DFT results

Within PBEsol, wurtzite-type GaN with indium substituted on 33.3% of the cation sites ((0001) film, +1% biaxial strain, one Ga32In16N48 SQS, lowest-barrier unconstrained switching path found, 48 f.u.) (remark: not checked against measurements) is found to have a barrier height for polarization switching of 97.2 meV per formula unit.
Within HSE06 on r2SCAN+rVV10 geometries, wurtzite AlN with Mg on 33.3% of the cation sites and Ta on 16.7% of the cation sites (stress-free, one quasi-random Al24Mg16Ta8N48 cell, uniform polarization reversal through the layered hexagonal structure) (remark: not checked against measurements) is found to have a barrier height for polarization switching of 19.6 meV per formula unit.
Within PBEsol, wz-AlN:Ca,Ta with 4.17% Ca and 2.08% Ta as percentages of all cation sites (cell relaxed to zero stress, single Al45Ca2TaN48 SQS, all units switched together via the layered hexagonal phase) (remark: not checked against measurements) is found to have a barrier height for polarization switching of 170.5 meV per formula unit, an E_reversed − E_initial (dopants fixed in place) of 1.8 meV per formula unit and a Ps = ΔP/2 along the c axis of 129.8 μC cm⁻².
Within LDA, polar orthorhombic (space group No. 29) ZrO2 co-substituted with Y (6.25% of cation sites) and Ti (3.12% of cation sites) plus compensating O-site vacancies (1.56% of O sites) (zero stress, single Zr29Y2TiO63 SQS cell, homogeneous polarization switching with polar and spacer layers interchanged) (remark: not checked against measurements) is found to have a barrier height for polarization switching of 19.1 meV per formula unit, an E_reversed − E_initial (dopants fixed in place) of 10.1 meV per formula unit and a Ps = ΔP/2 along the c axis of 49.7 μC cm⁻².